{"formula": "Cu2Al3", "sg": "P-3m1", "case": "Cl at a vacancy of Cu near Cu on Al's site, replacing one 1a Al atom", "xc": "r²SCAN", "Cl offset from the closest perfect-lattice Cu site [angstrom]": 1.01}